First-principles data

MACE-MPA-0 (machine-learned potential) predicts that Fe3Co10Ni (P3m1) has a C44 of 47.40 GPa.

DFT (PBE) predicts that a neutral calcium-on-cesium antisite defect (Ca_Cs) in perovskite CaCsF3 (35-atom cell, from the pure elements) has a formation energy of 1.45 eV.